DFT results

- amorphous In-Ga-Zn-O (In:Ga:Zn = 5:1:6), O atom (bonded to 1 In and 3 Zn; 3.35 Å from the defect) at an O vacancy with one H 2.1 Å away (charge -1; as H on metal; the missing O was bonded to 2 In and 2 Zn; the metals nearest to the vacant site are In at 1.4 Å, Zn at 2.2 Å, Zn at 2.6 Å, Zn at 2.7 Å and In at 2.7 Å): DFT-r2SCAN (remark: not checked against measurements; a learned potential made the glass; the structure isn't a minimum in HSE06; it may ionize in a larger cell; metals trap two of the electrons, and in HSE06 such forms are almost never as stable as charge +1; without the cell's charged background, about 0.2 eV higher per unit of positive charge; with the core hole its sign may differ) O 1s binding energy shift in the initial-state approximation, relative to the O mean in the pristine film 0.30 eV, defect-induced initial-state shift in the O 1s binding energy of the same atom 0.01 eV
- Si-N cleavage reaction in the SiN_x wet etch by aqueous HF (model cluster Si(NH2)3-NH2), +1 explicit H2O, [etchant] = 1 M, associative route: ωB97M-V/C-PCM//B3LYP-D4 (remark: this method missed its lab check; the change with temperature is unreliable; ωB97M-V's Si-N barriers are far below those from measured etch rates) decadic logarithm of the Eyring–Polanyi rate per bond in s⁻¹ at 80 °C with etchant at 1 mol dm⁻³ 8.5
- SiGe (F-43m) at a substitutional Mn doping level of 7.3×10²⁰ cm⁻³ (Ge-site dopant fraction x = 3.12%), ordered-alloy model without spin-orbit coupling, periodic arrangement of neutral dopant atoms, undoped bulk r2SCAN cell dimensions: LAK on r²SCAN geometries (remark: not checked against measurements; its carriers are neither clearly free nor bound) doping-induced shift of the lowest level of the split conduction band edge (minority spin) -0.080 eV, spectral weight (SW) of the lowest-energy minority-spin level arising from CBM splitting 74 %, shift of the second-lowest minority-spin CBM-derived level upon doping 0.114 eV, 2nd-lowest E_c sublevel spectral weight (minority spin) 7 %, shift on doping of the third-lowest level of the split conduction band edge (minority spin) 0.500 eV, spectral weight of the third-lowest level into which the conduction band edge splits, minority spin 12 %
- anatase (titanium(IV) oxide), N_{O} center, spin magnetic moments of 1 and 0 μB in charge states +6 and +5, respectively, metastable in charge state +6: DFT-HSE06 (remark: it has rearranged away from the named sites; one charge is never the lowest (negative U); an unsure charge correction; the carrier changes its orbital on the way; the host also self-traps holes; from an extrapolated curve; such barriers missed their lab check, and real ones can be far lower) ΔE_b for h⁺ capture (Marcus), initial charge state +5 0.12 eV
- gaseous HfC16H40N4Si2, the monomer of Hf2(C8H20N2Si)4 (C8H20N2Si has SMILES CC(C)[N-][Si](C)(C)[N-]C(C)C), from the crystal with space group P21/c, 4 formula units per primitive cell, hypothetical packing copied from the Zr analogue: rev-vdW-DF2 dipole moment μ 0.21 D
- carbon (Fd-3m), Si_{C}-V_{C} complex, spin-1/2 defect with charge +1, near-C_2h configuration: r²SCAN on HSE06 geometries total spin-up minus spin-down population of the C atoms 0.99 electrons, total spin-up minus spin-down population of the Si atoms 0.01 electrons
- amorphous Ga-Zn oxide (Ga:Zn = 1:1), Ga atom (neighbours O at 1.85, 1.89, 1.96 and 2.24 Å; H at 1.60 Å; nearest metal Ga at 2.89 Å; 1.6 Å from the defect) at an O vacancy holding one H (charge +1; as H on metal; the missing O was bonded to 2 Ga and 1 Zn; nearest metals Ga at 1.8 Å, Zn at 2.0 Å, Ga at 3.1 Å, Ga at 3.5 Å and Zn at 3.6 Å): LAK on r²SCAN geometries (remark: such values missed their lab check; a learned potential made the glass) ⁷¹Ga quadrupole coupling constant (C_Q) 20.5 MHz, EFG tensor asymmetry 0.58
- reaction SiH* → H* + Si* on Si-terminated Mo3Si(110) precovered with 14.8 Si per nm², lateral cell area: 1.35 nm²: rev-vdW-DF2 (remark: this method missed its lab check on clean surfaces' barriers; an adsorbed state may be short-lived; the layer has a lower arrangement that the search missed) barrier height from the adsorbed reactant to the transition state 0.71 eV
- h-boron nitride, Mg_{B}-O_{N} complex, at the measured lattice, charge +1, spin 1/2, about Cs symmetry, nucleus: B with 3 N at 1.43 to 1.47 Å, 1.43 Å from the atom with the most spin, mean of 2 alike: DFT-HSE06 nuclear quadrupole coupling constant of ¹¹B 3.62 MHz, asymmetry parameter of the electric-field-gradient (EFG) tensor 0.04, net spin within the atom's Voronoi cell 0.010 electrons, atomic p spin population ρ_p (PAW sphere) 0.004 electrons
- bare GaN(10-10), surface N atom (bonded to 3 Ga, and to Pt of the adsorbate; level with the adsorbate-free surface's top heavy atom) beside intact adsorbed Pt(MeCp)Me3, coverage 1.01 per nm²: PBEsol ΔSCF on r²SCAN+rVV10 geometries (remark: its lab check passed, but had no case like this; partly dissociated, with a bond stretched by over 18%; at best metastable, as a reacted form is lower) N 1s BE (vs. E_vac of the adsorbate-free surface, one-point calibration to experiment) 401.79 eV, N 1s BE shift from the substrate signal -0.29 eV
- 4H-carborundum, Be_{Si}-H_{i} complex, 4H polytype, charge 0, spin 1/2, on the quasi-cubic site of Si, about C1 symmetry, nucleus: Si with 4 C at 1.86 to 1.90 Å, 1.86 Å from the atom with the most spin: DD-PBE0 on HSE06 geometries net spin within the atom's Voronoi cell 0.001 electrons
- polar orthorhombic Hf0.5Zr0.5O2 doped with 3.12% Sr (cation-site basis) with both compensating (1.56%) and uncompensated (3.12%) vacancies on the O sites, mechanically free, single Zr16Hf15SrO61 SQS, monodomain, long axis as 1, polarization as 3, sign of P taken from the fluorite reference: DFT-HSE06 (remark: not checked against measurements) piezoelectric strain coefficient d33 -1.5 pm/V, piezoelectric strain coefficient d31 -2.0 pm/V, piezoelectric strain coefficient d32 -1.9 pm/V, piezoelectric strain coefficient d15 1.1 pm/V, piezoelectric strain coefficient d24 8.1 pm/V, thin-film piezoelectric coefficient d33,f along c, substrate-clamped -2.68 pm/V
- AlMe2(OiPr) adsorbed on bare β-Ga2O3(010), coverage 0.73 per nm², intact: r²SCAN+rVV10 (remark: not checked against measurements; counts from the monomer, though the vapour can be largely dimers; the surface is metastable, as it has a lower form; at best metastable, as a reacted form is lower in r2SCAN+rVV10) adsorption energy, negative when adsorption is favourable -4.34 eV
- monoclinic hafnium(IV) oxide (P21/c), Sc_{Hf}-W_{Hf} complex, lowest formation energy configuration for each q: DD-r²SCAN (remark: the supercell may bias an open shell's anisotropy; not checked against measurements) change in formation energy per unit tensile biaxial strain in the (001) plane for charge state -1 with the Fermi level at the valence band maximum 11 meV/%, first derivative of the defect formation energy with respect to tensile strain, [100] uniaxial stress, q = -1, Fermi level pinned at the top of the valence band -40 meV/%
- α-aluminum(III) oxide (R-3c), Cl_{O} center, M_tot = 1 μ_B at q = 0, M_tot = 0 μ_B at q = -1: HISS (remark: one charge is never the lowest (negative U); this method missed its lab check) (0/1−) level relative to the valence band maximum 8.08 eV, (0/1−) level's depth below the conduction band minimum 1.36 eV
- bare β-Si3N4 (0001) surface, C atom (bonded to 2 H and 2 C; C-C 1.49 to 1.53 Å) of intact adsorbed Ru(EtCp)2, coverage 0.67 × 10¹⁴ cm⁻²: PBEsol ΔSCF on r²SCAN+rVV10 geometries (remark: not checked against measurements; the surface is metastable, as it has a lower form; partly dissociated, with a bond stretched by over 18%) core-level C 1s binding-energy shift (relative to C bonded to 2 H and 2 C in gaseous Ru(EtCp)2) 0.29 eV